Simulation summary

According to r²SCAN, K3BaBi4MnFe7O20 (Pmm2) has a largest atomic moment of 3.62 μB, a magnetisation of 0.00 T and a lead of parallel spins over the best other order of -335 meV per magnetic atom.

According to r2SCAN+U, cobalt pyroarsenate (No. 9) has a largest atomic moment of 2.59 μB, a magnetisation of 0.26 T and a lead of parallel spins over the best other order of -12 meV per magnetic atom.

At the r²SCAN level, Pt3RhO5 (No. 164) (remark: the magnetic order is undecided) shows a largest atomic moment of 0.16 μB, a magnetisation of 0.04 T and a size of the spin polarisation at Fermi level of 65 %.

According to r²SCAN, YMn2Cm2O4NCl2 (No. 115) has a largest atomic moment of 6.18 μB, a magnetisation of 0.00 T and a lead of parallel spins over the best other order of -180 meV per magnetic atom.

According to r²SCAN, ZnRh2O5 (Cmcm) has a largest atomic moment of 0.45 μB, a magnetisation of 0.00 T and a lead of parallel spins over the best other order of -2 meV per magnetic atom.

According to r2SCAN+U, Cs2BaU2O7 (No. 139) has a largest atomic moment of 0.85 μB, a magnetisation of 0.00 T and a lead of parallel spins over the best other order of -9 meV per magnetic atom.

According to r²SCAN, CaMo4Au2 (No. 99) (remark: the magnetic order is undecided) has a largest atomic moment of 0.15 μB, a magnetisation of 0.03 T, a size of the spin polarisation at Fermi level of 16 % and a lead of parallel spins over the best other order of 0.0 meV per magnetic atom.

At the r2SCAN+rVV10 level, Sc3TiMnP5 (No. 194) (remark: the magnetic order is undecided) shows a largest atomic moment of 3.32 μB, a magnetisation of 0.00 T, a size of the spin polarisation at Fermi level of 0.00 % and a lead of parallel spins over the best other order of 0.0 meV per magnetic atom.

At the r²SCAN level, Co6B (No. 194) shows a largest atomic moment of 1.94 μB, a magnetisation of 1.52 T, a size of the spin polarisation at Fermi level of 18 % and a lead of parallel spins over the best other order of 15 meV per magnetic atom.

When Mn3GeN (T4 tetragonal, I4/mcm) is measured, the saturation moment per atom is 0.158 μB (approximate, extrapolated to 0 K and infinite field). According to r²SCAN, Mn3GeN (No. 63) has a largest atomic moment of 3.39 μB, a magnetisation of 0.00 T, a size of the spin polarisation at Fermi level of 0.00 % and a lead of parallel spins over the best other order of -146 meV per magnetic atom.

At the r²SCAN level, Co6InN3 (No. 129) (remark: the magnetic order is undecided) shows a largest atomic moment of 2.10 μB, a magnetisation of 0.76 T, a size of the spin polarisation at Fermi level of 52 % and a lead of parallel spins over the best other order of 0.0 meV per magnetic atom.

According to r²SCAN, Ca3Fe2C2H (I-4m2) has a largest atomic moment of 2.51 μB, a magnetisation of 0.00 T and a lead of parallel spins over the best other order of -231 meV per magnetic atom.

According to r2SCAN+U, AgCuMn2Cr2O8 (No. 44) has a largest atomic moment of 2.93 μB, a magnetisation of 0.92 T and a lead of parallel spins over the best other order of 12 meV per magnetic atom.

According to GGA-PBEsol, MnFe2B (No. 62) has a largest atomic moment of 1.61 μB, a magnetisation of 1.16 T, a size of the spin polarisation at Fermi level of 60 % and a lead of parallel spins over the best other order of 9 meV per magnetic atom.

According to HSE, MnAl2BO6 (Pnma) has a largest atomic moment of 3.24 μB, a magnetisation of 0.00 T and a lead of parallel spins over the best other order of -2 meV per magnetic atom.

According to HSE, Fe3GaO6 (No. 2) has a largest atomic moment of 4.00 μB, a magnetisation of 0.00 T and a lead of parallel spins over the best other order of -168 meV per magnetic atom.

According to HSE06+D3, Fe3(PO4)(OH)6·3H2O (No. 160) (remark: the magnetic order is undecided) has a largest atomic moment of 4.06 μB, a magnetisation of 0.23 T and a lead of parallel spins over the best other order of -79 meV per magnetic atom.

At the r2SCAN+U level, Ni2MnFeH2Te2O12 (No. 4) shows a largest atomic moment of 3.95 μB, a magnetisation of 0.00 T and a lead of parallel spins over the best other order of -20 meV per magnetic atom.

According to r2SCAN+U, Hf2TiO5 (No. 38) (remark: the magnetic order is undecided) has a largest atomic moment of 0.67 μB, a magnetisation of 0.09 T, a size of the spin polarisation at Fermi level of 59 % and a lead of parallel spins over the best other order of 3 meV per magnetic atom.

In the lab, CrNb4S8 (P63/mmc) shows an ordered moment of 1.5 μB (for Cr, 4.2 K). At the r2SCAN+rVV10 level, CrNb4S8 (No. 160) (remark: the magnetic order is undecided) shows a largest atomic moment of 2.68 μB, a magnetisation of 0.14 T, a size of the spin polarisation at Fermi level of 11 % and a lead of parallel spins over the best other order of 1 meV per magnetic atom.

At the r²SCAN level, RbCeHgO3 (Imm2) (remark: the magnetic order is undecided) shows a largest atomic moment of 0.09 μB, a magnetisation of 0.00 T and a size of the spin polarisation at Fermi level of 1 %.

According to r²SCAN, Ga2RuO6 (No. 14) has a largest atomic moment of 0.82 μB, a magnetisation of 0.00 T and a lead of parallel spins over the best other order of -13 meV per magnetic atom.

According to r²SCAN, Mo3Fe2 (No. 83) has a largest atomic moment of 2.36 μB, a magnetisation of 0.00 T, a size of the spin polarisation at Fermi level of 0.00 % and a lead of parallel spins over the best other order of -113 meV per magnetic atom.

According to r²SCAN, Ag2ScRuO5 (No. 8) has a largest atomic moment of 1.27 μB, a magnetisation of 0.00 T, a size of the spin polarisation at Fermi level of 38 % and a lead of parallel spins over the best other order of -163 meV per magnetic atom.

At the r2SCAN+U level, Mg3MnFe4Mo4O16 (No. 3) (remark: the magnetic order is undecided) shows a largest atomic moment of 4.11 μB, a magnetisation of 0.00 T and a lead of parallel spins over the best other order of -256 meV per magnetic atom.

According to r²SCAN, Mg5VO6 (C2/m) has a largest atomic moment of 2.21 μB, a magnetisation of 0.00 T and a lead of parallel spins over the best other order of -5 meV per magnetic atom.

According to r2SCAN+U, Fe11O16 (No. 10) (remark: the magnetic order is undecided) has a largest atomic moment of 4.00 μB, a magnetisation of 0.23 T and a lead of parallel spins over the best other order of -191 meV per magnetic atom.

At the r2SCAN+rVV10 level, Ni2CuC2 (No. 164) (remark: the magnetic order is undecided) shows a largest atomic moment of 0.83 μB, a magnetisation of 0.31 T, a size of the spin polarisation at Fermi level of 65 % and a lead of parallel spins over the best other order of 0.0 meV per magnetic atom.

At the GGA-PBEsol level, V3Al (Pm-3n) (remark: the magnetic order is undecided) shows a largest atomic moment of 0.13 μB, a magnetisation of 0.13 T, a size of the spin polarisation at Fermi level of 17 % and a lead of parallel spins over the best other order of 1 meV per magnetic atom.

At the r2SCAN+rVV10 level, Cu3Pd(P2O7)2 (No. 2) shows a largest atomic moment of 0.70 μB, a magnetisation of 0.00 T and a lead of parallel spins over the best other order of -13 meV per magnetic atom.

At the r²SCAN level, MnZnGe (No. 129) (remark: the magnetic order is undecided) shows a largest atomic moment of 3.34 μB, a magnetisation of 0.00 T, a size of the spin polarisation at Fermi level of 0.00 % and a lead of parallel spins over the best other order of -1.6 meV per magnetic atom.

According to r2SCAN+U, Cu2NiO3 (No. 2) has a largest atomic moment of 1.65 μB, a magnetisation of 0.00 T and a lead of parallel spins over the best other order of -46 meV per magnetic atom.